Task: estimate the DFT (r2SCAN) result for tetragonal W4Si [I4/m].
Answer: formation energy 0.03 eV per atom

Q: What does DFT (r2SCAN) give for hexagonal Ni2Mn3Th [P6/mmm]?
A: The calculated band gap is 0.00 eV.

Q: What does r2SCAN+U give for orthorhombic LiFeAsO4 (lithium iron arsenate) [I212121]?
A: The magnetic moment is 0.00 μB per atom.

Q: What does DFT (r2SCAN) give for CuPt-type AgPt?
A: The formation energy is -0.08 eV per atom.

Task: estimate the DFT (r2SCAN) result for monoclinic In3YO6 [C2].
Answer: volume 13.6 Å³ per atom

Q: What does DFT (r2SCAN) give for monoclinic Ga2ZnO2 [P21/c]?
A: The volume is 14.3 Å³ per atom.

Q: What does r2SCAN+U give for monoclinic ScCoNiF7 [P21/c]?
A: The magnetic moment is 0.00 μB per atom.

Task: estimate the hybrid DFT (HSE06) result for monoclinic ScSr2O3Cl [C2/m].
Answer: calculated least direct gap 5.63 eV

Task: estimate the DFT (r2SCAN) result for monoclinic GaIrMn4 (001) [P21/m].
Answer: surface energy 1.78 J/m²

Q: What does DFT (r2SCAN) give for tetragonal Be3Rh4Li18H15 [I4mm]?
A: The bulk modulus is 51 GPa.

Q: What does hybrid DFT (HSE06) give for tetragonal VCd4Li3S8 [P-4]?
A: The calculated least direct gap is 1.65 eV.

Q: What does DFT (r2SCAN) give for trigonal SnFe2Ge [P3m1]?
A: The calculated band gap is 0.00 eV.

Task: estimate the DD-RSH-CAM result for K2O [Pnma].
Answer: calculated excess of the least direct gap over the band gap by DD-RSH-CAM 0.00 eV

Task: estimate the DFT (r2SCAN) result for monoclinic Mn6N [C2/m].
Answer: magnetic moment 0.00 μB per atom

Q: What does hybrid DFT (HSE06) give for orthorhombic InFeO3 [Pnma]?
A: The mean altermagnetic splitting in HSE06 is 0.030 eV.

Q: What does r2SCAN+rVV10 give for orthorhombic PdYAs [Pnma]?
A: The shear modulus is 58 GPa and the Young's modulus is 150 GPa.

Task: estimate the r2SCAN+rVV10 result for monoclinic Bi2Ir3Ta3 [P21/c].
Answer: density 15.57 g/cm³, energy above competing phases 67 meV/atom, cohesive energy 7.03 eV/atom and states at Fermi level 0.46 per eV per atom

Task: estimate the r2SCAN+U result for Rb7Cu6O13 [Cmcm].
Answer: volume 20.0 Å³ per atom

Q: What does DFT (r2SCAN) give for Ti2CO [R-3m]?
A: The magnetic moment is 0.00 μB per atom.

Q: What does DFT (r2SCAN) give for tetragonal Al4Au3Na [P4/mmm]?
A: The magnetic moment is 0.00 μB per atom.

Task: estimate the r2SCAN+U+rVV10 result for tetragonal CrCoF7 [I-4].
Answer: density 3.80 g/cm³ and energy above competing phases 23 meV/atom

Q: What does DFT (r2SCAN) give for tetragonal Al4La [I4/mmm]?
A: The shear modulus is 30 GPa and the Young's modulus is 80 GPa.

Q: What does r2SCAN+U give for hexagonal RhIn3Fe3MnO12 [P63/mmc]?
A: The gain of a spin spiral over the lowest collinear order is 11.3 meV per magnetic atom, the twist of the spin spiral is 362 ° per nm, the period of the spin spiral is 10 Å and the angle from collinear of the spiral's nearest spins that turn is 65 °.

Q: What does DFT (r2SCAN) give for orthorhombic Zr3O2 [Pmn21]?
A: The density is 7.00 g/cm³, the energy above competing phases is 92 meV/atom, the cohesive energy is 6.81 eV/atom and the states at Fermi level is 0.16 per eV per atom.